Simulation summary

Task: estimate the r2SCAN + spin-orbit coupling result for holes in erniggliite (Tl₂SnAs₂S₆) (remark: The undoped crystal's own electrons and holes change the coefficient by 10 μV/K or more up to 10¹⁸ per cm³ at 900 K, and the second set's often at heavier doping and lower temperature too. Those values hang on the gap, and on giving electrons and holes the same relaxation time. r2SCAN usually makes a gap too narrow. HSE06 gives these bands a gap of 1.64 eV).
Answer: absolute Seebeck coefficient S(T = 600 K) at doping level N = 1e+18 cm⁻³ 760 μV/K, absolute Seebeck coefficient S(T = 600 K) at doping level N = 1e+19 cm⁻³ 562 μV/K, absolute Seebeck coefficient S(T = 600 K) at doping level N = 1e+20 cm⁻³ 364 μV/K and absolute Seebeck coefficient S(T = 600 K) at doping level N = 1e+21 cm⁻³ 171 μV/K

Q: What does HSE06 + spin-orbit coupling give for n-type conduction in K₂B₂S₇ [C2/c]?
A: The absolute Seebeck coefficient S(T = 600 K) at doping level N = 1e+18 cm⁻³ is -692 μV/K, the absolute Seebeck coefficient S(T = 600 K) at doping level N = 1e+19 cm⁻³ is -494 μV/K, the absolute Seebeck coefficient S(T = 600 K) at doping level N = 1e+20 cm⁻³ is -296 μV/K and the absolute Seebeck coefficient S(T = 600 K) at doping level N = 1e+21 cm⁻³ is -104 μV/K.

Q: What does r2SCAN + spin-orbit coupling give for n-type conduction in C₄H₁₄CdCl₄N₂ [P2₁/c]?
A: The absolute Seebeck coefficient S(T = 600 K) at doping level N = 1e+18 cm⁻³ is -578 μV/K, the absolute Seebeck coefficient S(T = 600 K) at doping level N = 1e+19 cm⁻³ is -380 μV/K, the absolute Seebeck coefficient S(T = 600 K) at doping level N = 1e+20 cm⁻³ is -191 μV/K and the absolute Seebeck coefficient S(T = 600 K) at doping level N = 1e+21 cm⁻³ is -41 μV/K.

Q: What does r2SCAN + spin-orbit coupling give for holes in C₁₀H₁₄B₂CdCl₄N₂O₄ [P1̄]?
A: The absolute Seebeck coefficient S(T = 600 K) at doping level N = 1e+18 cm⁻³ is 750 μV/K, the absolute Seebeck coefficient S(T = 600 K) at doping level N = 1e+19 cm⁻³ is 552 μV/K, the absolute Seebeck coefficient S(T = 600 K) at doping level N = 1e+20 cm⁻³ is 353 μV/K and the absolute Seebeck coefficient S(T = 600 K) at doping level N = 1e+21 cm⁻³ is 149 μV/K.

Task: estimate the HSE06 + spin-orbit coupling result for holes in Rb₃(B₁₂H₁₂)Br [R3̄m].
Answer: absolute Seebeck coefficient S(T = 600 K) at doping level N = 1e+18 cm⁻³ 765 μV/K, absolute Seebeck coefficient S(T = 600 K) at doping level N = 1e+19 cm⁻³ 567 μV/K, absolute Seebeck coefficient S(T = 600 K) at doping level N = 1e+20 cm⁻³ 368 μV/K and absolute Seebeck coefficient S(T = 600 K) at doping level N = 1e+21 cm⁻³ 169 μV/K

Task: estimate the HSE06 + spin-orbit coupling result for n-type conduction in thallous oxalate [P2₁/c].
Answer: absolute Seebeck coefficient S(T = 600 K) at doping level N = 1e+18 cm⁻³ -723 μV/K, absolute Seebeck coefficient S(T = 600 K) at doping level N = 1e+19 cm⁻³ -525 μV/K, absolute Seebeck coefficient S(T = 600 K) at doping level N = 1e+20 cm⁻³ -330 μV/K and absolute Seebeck coefficient S(T = 600 K) at doping level N = 1e+21 cm⁻³ -154 μV/K

Task: estimate the HSE06 + spin-orbit coupling result for holes in IrBi2 [P21/c].
Answer: absolute Seebeck coefficient S(T = 600 K) at doping level N = 1e+18 cm⁻³ 23 μV/K, absolute Seebeck coefficient S(T = 600 K) at doping level N = 1e+19 cm⁻³ 109 μV/K, absolute Seebeck coefficient S(T = 600 K) at doping level N = 1e+20 cm⁻³ 216 μV/K and absolute Seebeck coefficient S(T = 600 K) at doping level N = 1e+21 cm⁻³ 94 μV/K

Q: What does HSE06 + spin-orbit coupling give for n-type conduction in two-layer pseudowollastonite (monocalcium silicate) [C2/c]?
A: The absolute Seebeck coefficient S(T = 600 K) at doping level N = 1e+18 cm⁻³ is -488 μV/K, the absolute Seebeck coefficient S(T = 600 K) at doping level N = 1e+19 cm⁻³ is -292 μV/K and the absolute Seebeck coefficient S(T = 600 K) at doping level N = 1e+20 cm⁻³ is -119 μV/K.

Q: What does r2SCAN + spin-orbit coupling give for holes in antiperovskite Mg₃AsN [Pm3̄m]?
A: The absolute Seebeck coefficient S(T = 600 K) at doping level N = 1e+18 cm⁻³ is 571 μV/K, the absolute Seebeck coefficient S(T = 600 K) at doping level N = 1e+19 cm⁻³ is 374 μV/K, the absolute Seebeck coefficient S(T = 600 K) at doping level N = 1e+20 cm⁻³ is 195 μV/K and the absolute Seebeck coefficient S(T = 600 K) at doping level N = 1e+21 cm⁻³ is 86 μV/K.

Q: What does HSE06 + spin-orbit coupling give for n-type conduction in tin(IV) oxide [Pbcn]?
A: The absolute Seebeck coefficient S(T = 600 K) at doping level N = 1e+18 cm⁻³ is -394 μV/K, the absolute Seebeck coefficient S(T = 600 K) at doping level N = 1e+19 cm⁻³ is -204 μV/K and the absolute Seebeck coefficient S(T = 600 K) at doping level N = 1e+20 cm⁻³ is -66 μV/K.

Q: What does r2SCAN + spin-orbit coupling give for n-type conduction in SrSiP₂ [I4̄2d]?
A: The absolute Seebeck coefficient S(T = 600 K) at doping level N = 1e+18 cm⁻³ is -659 μV/K, the absolute Seebeck coefficient S(T = 600 K) at doping level N = 1e+19 cm⁻³ is -464 μV/K, the absolute Seebeck coefficient S(T = 600 K) at doping level N = 1e+20 cm⁻³ is -287 μV/K and the absolute Seebeck coefficient S(T = 600 K) at doping level N = 1e+21 cm⁻³ is -133 μV/K.

Q: What does r2SCAN + spin-orbit coupling give for n-type conduction in antifluorite sodium monoxide?
A: The absolute Seebeck coefficient S(T = 600 K) at doping level N = 1e+18 cm⁻³ is -455 μV/K, the absolute Seebeck coefficient S(T = 600 K) at doping level N = 1e+19 cm⁻³ is -262 μV/K and the absolute Seebeck coefficient S(T = 600 K) at doping level N = 1e+20 cm⁻³ is -99 μV/K.

Task: estimate the HSE06 + spin-orbit coupling result for electrons in BaSrMgTeO6 [F-43m].
Answer: absolute Seebeck coefficient S(T = 600 K) at doping level N = 1e+18 cm⁻³ -456 μV/K, absolute Seebeck coefficient S(T = 600 K) at doping level N = 1e+19 cm⁻³ -262 μV/K and absolute Seebeck coefficient S(T = 600 K) at doping level N = 1e+20 cm⁻³ -99 μV/K

Q: What does r2SCAN + spin-orbit coupling give for n-type conduction in AgAsO₃ [R3̄] (remark: The undoped crystal's own electrons and holes change the coefficient by 10 μV/K or more up to 10¹⁸ per cm³ at 900 K, and the second set's often at heavier doping and lower temperature too. Those values hang on the gap, and on giving electrons and holes the same relaxation time. r2SCAN usually makes a gap too narrow. HSE06 gives these bands a gap of 2.17 eV)?
A: The absolute Seebeck coefficient S(T = 600 K) at doping level N = 1e+18 cm⁻³ is -422 μV/K, the absolute Seebeck coefficient S(T = 600 K) at doping level N = 1e+19 cm⁻³ is -230 μV/K and the absolute Seebeck coefficient S(T = 600 K) at doping level N = 1e+20 cm⁻³ is -80 μV/K.

Q: What does HSE06 + spin-orbit coupling give for holes in ordered ZnSe₀.₈S₀.₂ [R3m]?
A: The absolute Seebeck coefficient S(T = 600 K) at doping level N = 1e+18 cm⁻³ is 551 μV/K, the absolute Seebeck coefficient S(T = 600 K) at doping level N = 1e+19 cm⁻³ is 356 μV/K, the absolute Seebeck coefficient S(T = 600 K) at doping level N = 1e+20 cm⁻³ is 184 μV/K and the absolute Seebeck coefficient S(T = 600 K) at doping level N = 1e+21 cm⁻³ is 81 μV/K.

Task: estimate the HSE06 + spin-orbit coupling result for holes in YCu2ScO4 [P-3m1].
Answer: absolute Seebeck coefficient S(T = 600 K) at doping level N = 1e+18 cm⁻³ 841 μV/K, absolute Seebeck coefficient S(T = 600 K) at doping level N = 1e+19 cm⁻³ 642 μV/K, absolute Seebeck coefficient S(T = 600 K) at doping level N = 1e+20 cm⁻³ 444 μV/K and absolute Seebeck coefficient S(T = 600 K) at doping level N = 1e+21 cm⁻³ 246 μV/K